Simulation summary

With DFT-r2SCAN, we obtain for Ta6Ga5 in P63/mmc a density of 12.82 g/cm³, an energy above competing phases of 80 meV/atom, a cohesive energy of 5.85 eV/atom and a states at Fermi level of 0.46 per eV per atom.
With DFT-r2SCAN, we obtain for Ti2Ag5 in No. 139 a density of 8.77 g/cm³, an energy above competing phases of 4 meV/atom, a cohesive energy of 3.41 eV/atom and a states at Fermi level of 0.31 per eV per atom.
With r2SCAN+rVV10, we obtain for Pd5Te in No. 12 a density of 11.43 g/cm³, an energy above competing phases of -15 meV/atom, a cohesive energy of 4.34 eV/atom and a states at Fermi level of 0.52 per eV per atom.
With r2SCAN+U, we obtain for Mg4VO5 in No. 166 a density of 4.01 g/cm³ and an energy above competing phases of 0 meV/atom.
Calculations on Mn2SnO4 in No. 95 with r2SCAN+U yield a density of 5.52 g/cm³ and an energy above competing phases of -23 meV/atom.
Calculations on ReGe2 in No. 12 with DFT-r2SCAN yield a density of 11.40 g/cm³, a cohesive energy of 5.07 eV/atom and a states at Fermi level of 0.38 per eV per atom.
With DFT-r2SCAN, we obtain for Fe8Al2Si in No. 12 a density of 6.67 g/cm³, an energy above competing phases of 41 meV/atom, a cohesive energy of 4.64 eV/atom and a states at Fermi level of 0.59 per eV per atom.
With r2SCAN+rVV10, we obtain for CaPt3Ge in P4/nmm a density of 12.74 g/cm³, an energy above competing phases of 34 meV/atom, a cohesive energy of 5.71 eV/atom and a states at Fermi level of 0.25 per eV per atom.
Calculations on Mg2In2S5 in P-3m1 with optB86b-vdW yield a density of 3.61 g/cm³ and an energy above competing phases of 28 meV/atom.
Calculations on scheelite-type PbWO4 in No. 88 with r2SCAN+rVV10 yield a density of 8.52 g/cm³, an energy above competing phases of -74 meV/atom and a cohesive energy of 5.92 eV/atom. Experimentally, it has a density of 8.412 g/cm³ (scheelite, X-ray).
With DFT-r2SCAN, we obtain for LuMoO4 in No. 15 a density of 7.87 g/cm³, an energy above competing phases of 11 meV/atom and a cohesive energy of 6.41 eV/atom.
With DFT-r2SCAN, we obtain for ordered Ga0.25Al0.75N in No. 31 a density of 4.03 g/cm³, an energy above competing phases of 2 meV/atom and a cohesive energy of 5.48 eV/atom.
With DFT-r2SCAN, we obtain for BaPd4Ag8 in No. 139 a density of 9.73 g/cm³, an energy above competing phases of 20 meV/atom, a cohesive energy of 3.36 eV/atom and a states at Fermi level of 0.29 per eV per atom.
Calculations on Cs3Nd(PO4)2 in P21/m with HSEsol yield a density of 5.24 g/cm³ and an energy above competing phases of -17 meV/atom.
Calculations on Na2MgSiO4 in Pc with DFT-r2SCAN yield a density of 2.68 g/cm³, an energy above competing phases of -9 meV/atom and a cohesive energy of 5.16 eV/atom.
With DFT-r2SCAN, we obtain for CdAl4As4Se in No. 160 a density of 4.17 g/cm³, an energy above competing phases of 11 meV/atom and a cohesive energy of 3.59 eV/atom.